With DFT (r2SCAN), we obtain for the C-Sn pair (C(i)–Sn(Si)) in Si (N↑ − N↓ equivalent to 1 μB at q = +1 and 0 μB at q = 0) (remark: such barriers missed their lab check, and real ones can be far lower) a Marcus activation energy for electron capture by the defect in charge state +1 of 0.92 eV and a Marcus barrier for hole capture in charge state 0 of 0.01 eV.

With r2SCAN ΔSCF on r2SCAN+rVV10 geometries, we obtain for a surface Hf atom (bonded to 6 O, and to F of the adsorbate; 1.2 Å below the adsorbate-free surface's top heavy atom) beside intact adsorbed SiF4 on hydroxylated monoclinic HfO2(001) surface (7.6 bridging OH/nm²) (adsorbed at an areal density of 0.95/nm²) (remark: its lab check passed, but had no case like this; its calibration, in a metal, may not carry over; less sure for a transition metal in a compound) a Hf 4f7/2 core ionization energy (relative to the vacuum level of the surface with no adsorbate, calibrated using one experimental peak) of 21.76 eV.

With ωB97X-D3(BJ), we obtain for the gas-phase abstraction TiCpCl3 + SiCl3 → TiCpCl2 + SiCl4 a molar activation entropy from infinitely separated reactants along the doublet reaction path at 1 bar and 298 K of -198.3 J/(mol K) and a ZPE(TS) − ΣZPE(isolated reactants) for the doublet path of 2.4 kJ mol⁻¹.

Calculations on interstitial Co in HfZrO4 [P-1] (an ordered alloy) with r2SCAN with HSE06 band edges (remark: a lower state may be missing; less sure for a partly filled d or f shell; the host's gap may be too narrow) yield an ε(0/−) − E_v of 4.43 eV and an E_c − ε(0/−) of 0.94 eV.

With r2SCAN+rVV10//rev-vdW-DF2, we obtain for the bond scission of adsorbed BHCl2 that gives BHCl* and Cl* on rhodium (100) (remark: the same calculation in rev-vdW-DF2 missed its lab check; further bonds break past the saddle) an activation barrier relative to the adsorbed reactant of 0.00 eV and a transition-state energy referenced to the vapour-phase reactant of -2.33 eV.

With RPBE//rev-vdW-DF2, we obtain for H* release from Mo((CH3)3CN)2(N(CH3)2)2* to form Mo((CH3)3CN)2(CH3NCH2)(N(CH3)2)* on Mo(110) bearing a coadsorbed Si layer of 14.3 atoms per nm² (surface cell area 1.75 nm²) (remark: an adsorbed state may be short-lived; the reactant is unbound in this method, so this means little) an activation barrier relative to the adsorbed reactant of 1.87 eV.

With hybrid DFT (HSE06), we obtain for Ti_Mo in free-standing monolayer Janus 2H-MoSSe (remark: the spin is unsure; may be a broken-symmetry spin state; such sites, shapes and spins missed their lab check) a total spin moment, charge state +1 of 1 Bohr magnetons and a total spin moment, charge state 0 of 0.0 Bohr magnetons.

Calculations on the band of the Si-O stretch of OH bonded to Si (the higher in wavenumber of 2 such; one mode per cell) at the reacting site after the step Zn-O-H* + Hf(NMe2)4 → Zn-O-Hf(NMe2)3* + HNMe2 (earlier: ZnMe2 binds at O-H and loses Me as CH4, then H2O replaces the grafted group's Me with OH, releasing CH4) on low-cristobalite SiO2(101) (single-silanol coverage: 4.9 nm⁻²) (cell area 1.6 nm²) with DFT (PBEsol) (remark: not checked against measurements; the product may have lower forms; rough, from few k-points) yield an absolute IR intensity A per cell (E ∥ surface, both directions summed) of 140 km/mol.